DFT results

SevenNet-l3i5 (machine-learned potential) gives RhCu (I41/amd) a C11 of 201.3 GPa, a C12 of 223.4 GPa, a C13 of 163.6 GPa, a C33 of 215.3 GPa and a C44 of 44.94 GPa. GGA-PBEsol predicts that YScPt intermetallic (P4/nmm) (remark: doubtful: the cell is unstable against strain in DFT) has a C11 of 92.36 GPa, a C12 of 84.58 GPa, a C13 of 77.30 GPa, a C33 of 144.1 GPa and a C44 of -21.14 GPa. PET-OMAD-S (machine-learned potential) gives V$_2$CuAl intermetallic (I4/mmm) a C11 of 168.8 GPa, a C12 of 175.3 GPa, a C13 of 121.4 GPa, a C33 of 244.8 GPa and a C44 of 122.6 GPa. SevenNet-0 (machine-learned potential) gives TiV$_2$Au intermetallic (F$\bar{4}$3m) a C11 of 177.4 GPa, a C12 of 144.5 GPa and a C44 of -10.76 GPa. SevenNet-0 (machine-learned potential) predicts that CsNaWCl$_6$ (cesium sodium tungsten chloride) (P312) has a C11 of 13.30 GPa, a C12 of 9.92 GPa, a C13 of 6.92 GPa, a C33 of 13.84 GPa and a C44 of 4.77 GPa. SevenNet-l3i5+D3(BJ) (machine-learned potential) gives BaAs$_2$B$_2$O$_7$ (R32) a C11 of 168.6 GPa, a C12 of 82.68 GPa, a C13 of 58.37 GPa, a C33 of 93.07 GPa and a C44 of 6.26 GPa. EAM (force field) predicts that Mg$_2$NiAu intermetallic (Fm$\bar{3}$m) has a C11 of 74.91 GPa, a C12 of 95.94 GPa and a C44 of 56.55 GPa. HSE gives Pb$_2$SnGeP$_4$ (I$\bar{4}$) (remark: doubtful: the cell is unstable against strain in DFT) a C11 of 112.8 GPa, a C12 of 57.06 GPa, a C13 of 37.37 GPa, a C33 of 30.70 GPa and a C44 of 18.91 GPa. HSE gives CaAuZn$_2$Pb intermetallic (I4mm) (remark: doubtful: the k-mesh, or the interpolation on it, may be too coarse) a C11 of 30.26 GPa, a C12 of 67.42 GPa, a C13 of 58.82 GPa and a C33 of 55.66 GPa. SevenNet-0 (machine-learned potential) gives RhZnAl$_4$ intermetallic (I4$_1$/amd) a C11 of 77.92 GPa, a C12 of 81.32 GPa, a C13 of 76.57 GPa, a C33 of 121.4 GPa and a C44 of 22.63 GPa. MACE-MPA-0 (machine-learned potential) gives Ti6AgSn2 (P-62m) a C11 of 113.5 GPa, a C12 of 125.7 GPa, a C13 of 88.97 GPa, a C33 of 109.8 GPa and a C44 of 52.43 GPa. GGA-PBEsol predicts that Li$_5$PO (P4/mmm) (remark: doubtful: the cell is unstable against strain in DFT) has a C11 of 123.6 GPa, a C12 of 17.34 GPa, a C13 of 25.41 GPa, a C33 of 99.62 GPa and a C44 of -21.43 GPa.